First-principles data

HfTaNbIr (F-43m, cubic) by PBEsol+DMFT -> maximum long-time d-shell magnetic moment in the paramagnetic phase 0.206 Bohr magnetons, largest equal-time local magnetic moment of any d shell 1.716 Bohr magnetons, ratio of the quasiparticle effective mass to the band mass 1.085
TaWS2Se2 (P3m1), +2% biaxial strain in the (0001) plane by rVV10 -> lowest zone-center optical phonon frequency (negative if imaginary) 18.74 cm-1
Pd7Fe (Fm-3m, cubic) by DFT (PBEsol) -> lowest zone-center optical phonon frequency (negative if imaginary) 72.20 cm-1
TiSiC2 (P63mc, hexagonal) by LAK -> m_e* 0.43 m_e
Sr2PtZn (P4/mmm, tetragonal) by HSE06 hybrid DFT (remark: doubtful) -> Fermi-surface average of v_F 5.897 10⁵ m/s
Ag3Tl3Te4Se2 (C2/m, monoclinic) by DFT-LDA (remark: doubtful: it includes the strain energy of another functional's geometry) -> E_f -0.1 eV atom⁻¹
Ti2Pb (Cmcm) by HSE06 hybrid DFT (remark: doubtful: it relaxed to a cell whose proportions differ from the given one's by over 8%) -> Debye temperature derived from elastic moduli 249.8 K
Cd3HgTl4Cl4 (I-42m), +2.4% biaxial strain in the (001) plane by HSE06 hybrid DFT -> calculated bandgap energy 0.0 eV